When RhH(CO)4* → Rh(CO)4* + H* on Rh(111) precovered with 6.0 NH/nm² (in-plane cell area 1.01 nm²) is calculated with harmonic transition-state theory on r2SCAN+rVV10//rev-vdW-DF2 (remark: the same calculation in rev-vdW-DF2 missed its lab check on clean surfaces' barriers; a bond is so stretched that an adsorbate may be little more than its pieces; the layer rearranges into a higher form than its reference, and a lower one may exist; an adsorbed state may be short-lived; it may split as it lands; the slab's lower magnetic state isn't used; may be too fast, as any rise to the separated fragments isn't counted), the log10 of the forward rate constant in s⁻¹ at 200 °C is 13.0, the log10 of the forward rate constant in s⁻¹ at 300 °C is 13.0 and the log10 of the forward rate constant in s⁻¹ at 400 °C is 12.9.
We ran harmonic transition-state theory on r2SCAN+rVV10//rev-vdW-DF2 on the reaction MoO2I2* → MoOI2* + O* on Mo(110) precovered with 7.1 CH3 per nm² (1.12 nm² cell) (remark: the same calculation in rev-vdW-DF2 missed its lab check on clean surfaces' barriers; the saddle has no imaginary mode on a rigid slab; may be too fast, as any rise to the separated fragments isn't counted) and found that its log10 of the forward rate constant in s⁻¹ at 200 °C is 5.9, its log10 of the forward rate constant in s⁻¹ at 300 °C is 7.1, its log10 of the forward rate constant in s⁻¹ at 400 °C is 8.0 and its log10 of the reactive sticking coefficient at 300 °C, neglecting site blocking by the layer is 0.0.
When SiH2F* → SiH2* + F* on Pt(111) is calculated with harmonic transition-state theory on r2SCAN+rVV10//rev-vdW-DF2 (remark: the same calculation in rev-vdW-DF2 missed its lab check on barriers; only an estimate, as no saddle converged; further bonds break past the saddle), the log10 of the forward rate constant in s⁻¹ at 200 °C is -0.7, the log10 of the forward rate constant in s⁻¹ at 300 °C is 1.8 and the log10 of the forward rate constant in s⁻¹ at 400 °C is 3.5.
We ran harmonic transition-state theory on RPBE//rev-vdW-DF2 on the reaction HCOOH* → HCO* + OH* on Ru(10-15) precovered with 1.8 PhEt per nm² (1.69 nm² cell, PhEt: ethylbenzene) (remark: an adsorbed state may be short-lived) and found that its log10 of the forward rate constant in s⁻¹ at 200 °C is 7.0, its log10 of the forward rate constant in s⁻¹ at 300 °C is 7.9 and its log10 of the forward rate constant in s⁻¹ at 400 °C is 8.6.
When AlCl2_ads → AlCl_ads + Cl_ads on aluminum-terminated Ni2Al3(10-11) is calculated with harmonic transition-state theory on RPBE//rev-vdW-DF2, the log10 of the forward rate constant in s⁻¹ at 200 °C is 10.3, the log10 of the forward rate constant in s⁻¹ at 300 °C is 10.7, the log10 of the forward rate constant in s⁻¹ at 400 °C is 10.9 and the log10(k_rev/s⁻¹) at 300 °C, per site at unit coverages is 5.1.
We ran harmonic transition-state theory on optB88-vdW//rev-vdW-DF2 on the surface reaction Al(CH3CH(CH2)CH3)F(ads) → AlF(ads) + CH3CH(CH2)CH3(ads) on RuAl(110) with Al/Ru termination (remark: the same calculation in rev-vdW-DF2 missed its lab check on barriers) and found that its log10 of the forward rate constant in s⁻¹ at 200 °C is 12.4, its log10 of the forward rate constant in s⁻¹ at 300 °C is 12.5, its log10 of the forward rate constant in s⁻¹ at 400 °C is 12.6 and its log10(k_rev/s⁻¹) at 300 °C, per site at unit coverages is 9.5.
We ran harmonic transition-state theory on RPBE//rev-vdW-DF2 on the dissociation of adsorbed Si3H8 into adsorbed SiH3SiH2SiH2 and H on the I-covered, Si-terminated NbSi2(10-12) surface (5.2 I nm⁻²) (in-plane cell area 1.53 nm²) (remark: an adsorbed state may be short-lived; the surface itself rearranges; the layer rearranges into a higher form than its reference, and a lower one may exist; no saddle, as the path falls straight to the products; the reactant is unbound in this method, so this means little) and found that its log10 of the forward rate constant in s⁻¹ at 200 °C is 11.0, its log10 of the forward rate constant in s⁻¹ at 300 °C is 11.0 and its log10 of the forward rate constant in s⁻¹ at 400 °C is 11.0.
When the reaction Al(N(CH3)2)3I* → Al(N(CH3)2)3* + I* on Al-terminated D023-ZrAl3(110) is calculated with harmonic transition-state theory on rev-vdW-DF2 (remark: this method missed its lab check on barriers), the log10 of the forward rate constant in s⁻¹ at 200 °C is 6.8, the log10 of the forward rate constant in s⁻¹ at 300 °C is 7.8, the log10 of the forward rate constant in s⁻¹ at 400 °C is 8.5 and the log10(k_rev/s⁻¹) at 300 °C, per site at unit coverages is 1.4.
We ran harmonic transition-state theory on optB88-vdW//rev-vdW-DF2 on the reaction AlH(acac)* → AlH* + acac* on Al-terminated NiAl(100) (acac: acetylacetonate) (remark: the same calculation in rev-vdW-DF2 missed its lab check on barriers) and found that its log10 of the forward rate constant in s⁻¹ at 200 °C is 4.7, its log10 of the forward rate constant in s⁻¹ at 300 °C is 6.2, its log10 of the forward rate constant in s⁻¹ at 400 °C is 7.3 and its log10(k_rev/s⁻¹) at 300 °C, per site at unit coverages is 4.3.
We ran harmonic transition-state theory on r2SCAN+rVV10//rev-vdW-DF2 on the dissociation of adsorbed Al(CH3CH(CH2)CH3)2I into adsorbed Al(CH3CH(CH2)CH3)2 and adsorbed I on Al/Cu-terminated η2-CuAl(001), indexed with b < c < a (remark: the same calculation in rev-vdW-DF2 missed its lab check on barriers) and found that its log10 of the forward rate constant in s⁻¹ at 200 °C is 9.4, its log10 of the forward rate constant in s⁻¹ at 300 °C is 10.0, its log10 of the forward rate constant in s⁻¹ at 400 °C is 10.4, its log10(k_rev/s⁻¹) at 300 °C, per site at unit coverages is 10.5 and its reactive sticking coefficient at 300 °C (log10) is 0.0.
We ran harmonic transition-state theory on optB88-vdW//rev-vdW-DF2 on the reaction C2H6* → 2 CH3* on Mo/Si-terminated tetragonal MoSi2(110) (remark: the same calculation in rev-vdW-DF2 missed its lab check on barriers) and found that its log10 of the forward rate constant in s⁻¹ at 200 °C is -15.4, its log10 of the forward rate constant in s⁻¹ at 300 °C is -10.6, its log10 of the forward rate constant in s⁻¹ at 400 °C is -7.2, its log10(k_rev/s⁻¹) at 300 °C, per site at unit coverages is -5.4 and its reactive sticking coefficient at 300 °C (log10) is -22.0.
We ran harmonic transition-state theory on RPBE//rev-vdW-DF2 on the reaction Sc(Me-amd)3* → Sc(CH3NC(CH3)NCH2)(Me-amd)2* + H* on Al/Sc-terminated Al3Sc(111) precovered with 2.0 Me-amd per nm² (2.03 nm² cell, Me-amd: N,N'-dimethylacetamidinate) (remark: the layer rearranges into a higher form than its reference, and a lower one may exist; may be too fast, as any rise to the separated fragments isn't counted; the reactant is unbound in this method, so this means little) and found that its log10 of the forward rate constant in s⁻¹ at 200 °C is -23.6, its log10 of the forward rate constant in s⁻¹ at 300 °C is -17.9 and its log10 of the forward rate constant in s⁻¹ at 400 °C is -14.0.
We ran harmonic transition-state theory on rev-vdW-DF2 on the reaction AlH(CH3)2* → Al(CH3)2* + H* on Al/Rh-terminated RhAl(110) precovered with 15.8 Rh per nm² (1.01 nm² cell) (remark: this method missed its lab check on clean surfaces' barriers; a bond is so stretched that an adsorbate may be little more than its pieces; a pose with a barely broken bond is lower; an adsorbed state may be short-lived; it may split as it lands) and found that its log10 of the forward rate constant in s⁻¹ at 200 °C is 12.0, its log10 of the forward rate constant in s⁻¹ at 300 °C is 12.2 and its log10 of the forward rate constant in s⁻¹ at 400 °C is 12.4.
We ran harmonic transition-state theory on rev-vdW-DF2 on the dissociation step *HCOOH → *HCO + *OH on the (100) facet of Ir (remark: this method missed its lab check on barriers) and found that its log10 of the forward rate constant in s⁻¹ at 200 °C is 9.6, its log10 of the forward rate constant in s⁻¹ at 300 °C is 9.9, its log10 of the forward rate constant in s⁻¹ at 400 °C is 10.2, its log10(k_rev/s⁻¹) at 300 °C, per site at unit coverages is 4.6 and its reactive sticking coefficient at 300 °C (log10) is -0.1.
When the reaction SiHCl3* → SiHCl2* + Cl* on Co/Si-terminated CoSi(100) precovered with 1.9 (EtCp) per nm² (1.56 nm² cell) is calculated with harmonic transition-state theory on optB88-vdW//rev-vdW-DF2 (remark: the same calculation in rev-vdW-DF2 missed its lab check on clean surfaces' barriers; it may split as it lands; DFT didn't follow the whole path), the log10 of the forward rate constant in s⁻¹ at 200 °C is 9.7, the log10 of the forward rate constant in s⁻¹ at 300 °C is 10.2 and the log10 of the forward rate constant in s⁻¹ at 400 °C is 10.5.
We ran harmonic transition-state theory on RPBE//rev-vdW-DF2 on the reaction Al(Me-amd)I2* → Al(Me-amd)I* + I* on Al/Cu-terminated θ-CuAl2(101) (Me-amd: N,N'-dimethylacetamidinate) (remark: the saddle has no imaginary mode on a rigid slab) and found that its log10 of the forward rate constant in s⁻¹ at 200 °C is 12.1, its log10 of the forward rate constant in s⁻¹ at 300 °C is 12.2, its log10 of the forward rate constant in s⁻¹ at 400 °C is 12.3, its log10(k_rev/s⁻¹) at 300 °C, per site at unit coverages is 9.2 and its reactive sticking coefficient at 300 °C (log10) is -7.3.